Calculated properties

* B1 InP, O atom occupying a P lattice site (OP), 1 in 16: RPBE (remark: doubtful: it includes the strain energy of another functional's geometry) energy of substitution -2.18 eV
* (11-20) InN2Sc surface (space group R-3m, #166), 4.9 Å film: DFT-r2SCAN γ_surf 2.54 J/m2
* HfZrGe2O8 (space group I-4), neutral O vacancy (site 1 of 2), 24-atom cell: DFT-PBE theoretical width of the largest electronic gap close to E_F 2.660 eV, theoretical energy gap between occupied and unoccupied states 2.660 eV
* low cristobalite (O2Si), (001) surface, 7.1 Å film: DFT (LDA) (remark: doubtful: it includes the strain energy of another functional's geometry) γ_surf 2.14 J/m2; vs measured: O2Si (phase not stated): mean surface energy 0.2577 J/m² (powder, filler surface in air, sum of dispersion and polar components, gravimetric wetting measurement)